Calculated properties

We ran DFT (r2SCAN) on vanadium monosulfide (space group P-6m2) and found that its mean Bader basin volume V_Bader of V is 9.8 Å3 and its mean Bader basin volume V_Bader of S is 16.8 Å3.

When Ba3Pd2Zn9 intermetallic (space group Immm) is calculated with DFT (r2SCAN), the mean Bader basin volume V_Bader of Ba is 27.3 Å3, the mean Bader basin volume V_Bader of Pd is 21.2 Å3 and the mean Bader basin volume V_Bader of Zn is 21.0 Å3.

When Ba2MgAg3Sb4 (space group P-4m2) is calculated with r2SCAN+rVV10, the mean Bader basin volume V_Bader of Ba is 28.2 Å3, the mean Bader basin volume V_Bader of Mg is 7.6 Å3, the mean Bader basin volume V_Bader of Ag is 23.0 Å3 and the mean Bader basin volume V_Bader of Sb is 35.1 Å3.

When C2H5KN3O4PS (space group P-1) is calculated with r2SCAN+rVV10, the mean Bader basin volume V_Bader of S is 37.3 Å3.

When Sr2RhInN (space group P4/mmm) is calculated with DFT (r2SCAN), the mean Bader basin volume V_Bader of Sr is 19.3 Å3, the mean Bader basin volume V_Bader of Rh is 26.3 Å3, the mean Bader basin volume V_Bader of In is 37.9 Å3 and the mean Bader basin volume V_Bader of N is 13.8 Å3.

When the ruthenium aluminum germanide Ru2AlGe (space group Pmma) is calculated with DFT (r2SCAN), the mean Bader basin volume V_Bader of Ru is 18.3 Å3, the mean Bader basin volume V_Bader of Al is 5.0 Å3 and the mean Bader basin volume V_Bader of Ge is 11.9 Å3.

We ran r2SCAN+rVV10 on AuLa3GeSe7 (space group P6_3) and found that its mean Bader basin volume V_Bader of La is 21.6 Å3, its mean Bader basin volume V_Bader of Au is 21.9 Å3, its mean Bader basin volume V_Bader of Ge is 14.5 Å3 and its mean Bader basin volume V_Bader of Se is 29.9 Å3.

We ran DFT (r2SCAN) on VPd6Ag3 intermetallic (space group P2_1/m) and found that its mean Bader basin volume V_Bader of V is 9.8 Å3, its mean Bader basin volume V_Bader of Pd is 16.3 Å3 and its mean Bader basin volume V_Bader of Ag is 15.7 Å3.